crystal & space group & system & lab value & method & remark & result \\
\hline
FePSe & P2$_1$/c & - & - & vdW-DF-cx & - & computed electronic band gap 0.3 eV \\
Ag$_3$Pt & Pm$\bar{3}$m & - & - & RPA@r2SCAN & - & energy relative to the I4/mmm phase -6.89 meV/atom \\
CsBrF$_6$ & R$\bar{3}$m & - & - & PET-MAD-S 1.6 (machine-learned potential) & - & formation energy -1.6 eV per atom \\
MgBa$_5$ & P$\bar{6}$2m & - & - & HSE06 hybrid DFT & - & density of states N(E) averaged over approximately E$_F$ ± 0.2 eV 1.058 states/eV per atom; Voigt–Reuss–Hill shear modulus 2.54 GPa; Young's modulus (Voigt–Reuss–Hill average) 6.92 GPa; energy relative to the C2/m phase 63.30 meV/atom; polycrystalline Poisson's ratio ν (Hill average) 0.363 \\
PdCoY$_2$C & P4/mmm & -1% (001) biaxial strain & - & SevenNet-0 (machine-learned potential) & - & cell volume per atom 18 Å³ per atom \\
Al$_5$N$_2$As$_3$ & R3m & - & - & SCAN+rVV10 & doubtful: it includes the strain energy of another functional's geometry & formation energy -0.6 eV per atom \\
SnPb$_4$S$_2$Se$_3$ & R$\bar{3}$m & +1% (0001) biaxial strain & - & r2SCAN meta-GGA & - & strain energy 1.289 meV/atom; average in-plane stress (tensile positive) 0.766 GPa \\
Cu$_3$Pt$_4$ & R3 & ε = -1.5% along [1$\bar{1}$00], all other strain components zero & - & r2SCAN meta-GGA & - & ⟨d$_{NN}$⟩ 2.640 Å; d$_{min}$(Cu–first shell) 2.617 Å; distance from copper to the furthest atom in its first coordination sphere 2.720 Å \\
AgYTeSe & P2/m & - & - & SCAN+rVV10 & - & CBM effective mass 0.33 m₀ \\
CuIn$_4$O$_7$ & C2/m & at a pressure of 8 GPa & - & r2SCAN meta-GGA & - & ρ 7.696 g/cm³; ⟨d$_{NN}$⟩ 2.029 Å; d$_{min}$(In–first shell) 2.084 Å; distance from indium to the furthest atom in its first coordination sphere 2.551 Å; relative volume variation -16.06 % \\
Pd3Sb & Pm-3m & on the lattice of Ni3Sb & - & MS-PBEl & - & density of states N(E) averaged over approximately E$_F$ ± 0.2 eV 0.516 states/eV per atom; ⟨v$_F$⟩ 4.882 10⁵ m/s \\
ordered Nb$_{0.25}$Ta$_{0.75}$B & Pmm2 & - & - & MACE-MPA-0 (machine-learned potential) & - & lowest zone-center optical phonon frequency (negative if imaginary) 120.9 cm^-1 \\
Cr3FeCo4 & I4/mmm & - & - & DFT (PBEsol) & doubtful & density of states N(E) averaged over approximately E$_F$ ± 0.4 eV 1.099 states/eV per atom; Voigt–Reuss–Hill shear modulus 150.9 GPa; Young's modulus (Voigt–Reuss–Hill average) 378.2 GPa; largest on-site spin moment 1.756 Bohr magnetons; polycrystalline Poisson's ratio ν (Hill average) 0.253; polycrystalline longitudinal sound velocity 7.154 km s⁻¹ \\
RuNbLiGe & F$\bar{4}$3m & - & - & r2SCAN meta-GGA & - & CBM effective mass 0.34 m₀ \\
Pb$_3$Mg$_2$S$_4$Se & Imm2 & - & - & DFT-LDA & - & hole effective mass (harmonic mean over directions) 1.552 m₀ \\
ZnBaNaSb & F$\bar{4}$3m & - & - & r2SCAN meta-GGA & doubtful & hole effective mass (harmonic mean over directions) 0.659 m₀ \\
Co$_5$Cu & Cmmm & +0.75% (100) biaxial strain & - & HSE06 hybrid DFT & doubtful: the cells may be in different spin or electronic states, so their differences needn't come from the stated change & density of states N(E) averaged over approximately E$_F$ ± 0.2 eV 0.329 states/eV per atom; spin polarization ratio near the Fermi energy -40.36 %; largest on-site spin moment 2.087 Bohr magnetons \\
ordered NiMo$_{0.75}$W$_{0.25}$Se$_4$ & C2 & - & - & BEEF-vdW & - & cell volume per atom 20 Å³ per atom \\
Ti2Nb2MoNi & P4mm & - & - & HSE06 hybrid DFT & - & density of states N(E) averaged over approximately E$_F$ ± 0.2 eV 0.794 states/eV per atom \\
BiInNaH & P6$_3$mc & - & - & DFT (PBEsol) & - & cell volume per atom 25 Å³ per atom \\
TiPtCo2 & P21/m & - & - & DFT-LDA & - & density of states N(E) averaged over approximately E$_F$ ± 0.2 eV 1.084 states/eV per atom; spin polarization ratio near the Fermi energy -44.67 %; largest on-site spin moment 1.131 Bohr magnetons \\
Zn$_5$Hg$_2$Se$_2$Te$_5$ & R3m & - & - & optB88-vdW & - & cell volume per atom 30 Å³ per atom \\
Cu$_2$NiEu & R3m & - & - & DFT (PBEsol) & - & formation energy -0.1 eV per atom \\
ordered Ga$_{0.5}$Al$_{1.5}$BN$_3$ & P3m1 & at a pressure of 5 GPa & - & HSE06@PBE & - & computed electronic band gap 5.1 eV \\
Au$_8$Mg & I4/mmm & - & - & DFT-LDA & doubtful: it includes the strain energy of another functional's geometry & formation energy -0.2 eV per atom \\
Al5PtPd2 & I4/mmm & - & - & HISS & - & lowest zone-center optical phonon frequency (negative if imaginary) 63.81 cm^-1 \\
MoP$_2$ & Cmc2$_1$ & -0.75% uniaxial deformation along [100] & - & HSE06 hybrid DFT & - & cell volume per atom 14 Å³ per atom \\
TiPt$_3$TeSe$_7$ & Cm & +1.6% (001) biaxial strain & - & BEEF-vdW & doubtful: it relaxed to a cell whose proportions differ from the given one's by over 8% & strain energy 1.766 meV/atom; average in-plane stress (tensile positive) 0.756 GPa \\
Pd5Ag2Bi & I4/mmm & - & - & r2SCAN meta-GGA & - & a 4.141 Å; lattice parameter c 15.53 Å; ρ 11.94 g/cm³; ⟨d$_{NN}$⟩ 2.824 Å \\
SmKTe$_2$ & R$\bar{3}$m & - & - & PBEsol+SOC & - & density of states N(E) averaged over approximately E$_F$ ± 0.2 eV 2.288 states/eV per atom; largest on-site spin moment 5.244 Bohr magnetons; max. abs. orbital moment on a single atom 2.002 Bohr magnetons \\
VTe$_2$ & P$\bar{6}$m2 & - & - & DFT-LDA & - & density of states N(E) averaged over approximately E$_F$ ± 0.2 eV 0.529 states/eV per atom; spin polarization ratio near the Fermi energy -16.00 %; largest on-site spin moment 0.800 Bohr magnetons \\
CrSBr & C2/m & - & CrSBr (Pmmn): density = 4.148 g/cm³ (single crystal, 100 K, single-crystal XRD) & r2SCAN+rVV10 & - & ρ 4.175 g/cm³; ⟨d$_{NN}$⟩ 2.425 Å; a 13.37 Å; unit-cell parameter b 3.517 Å; lattice parameter c 6.220 Å; conventional unit-cell parameter β 116.9 deg \\